1. Li2CdSb, film with its surfaces parallel to the (110) planes, ≈7 Å thick, Cd → Tl substitution at the outermost Cd sites: WC D(E) averaged from about 0.2 eV below to about 0.2 eV above EF 0.120 states/eV per atom
2. hexagonal AuGa in P63/mmc, #194, (10-10) facet, 10.0 Å thin film: DFT-r2SCAN D(E) averaged from about 0.2 eV below to about 0.2 eV above EF 0.417 states/eV per atom
3. Rh8Pd in I4/mmm, (100) surface, 8.0 Å film: r2SCAN+rVV10 D(E) averaged from about 0.2 eV below to about 0.2 eV above EF 1.609 states/eV per atom
4. Sc2PtPd in Fm-3m: DFT-PBEsol D(E) averaged from about 0.2 eV below to about 0.2 eV above EF 0.669 states/eV per atom, mean Fermi speed 5.643 10⁵ m/s
5. tetragonal NiZrGeAs in P4/nmm, #129, (100) facet, 7.4 Å thin film: GAM D(E) averaged from about 0.2 eV below to about 0.2 eV above EF 0.790 states/eV per atom
6. Pt5PdCu4 in P4/mmm, (110) surface, 3.9 Å film: DFT-PBEsol (remark: doubtful) D(E) averaged from about 0.2 eV below to about 0.2 eV above EF 1.488 states/eV per atom
7. TiNb2As in I-4, (100) surface, 10.2 Å film: DFT-HSE06 D(E) averaged from about 0.2 eV below to about 0.2 eV above EF 0.564 states/eV per atom
8. orthorhombic Nb3WMo2 in Cmmm, #65, (100) facet, 9.0 Å thin film: DFT-HSE06 D(E) averaged from about 0.2 eV below to about 0.2 eV above EF 0.685 states/eV per atom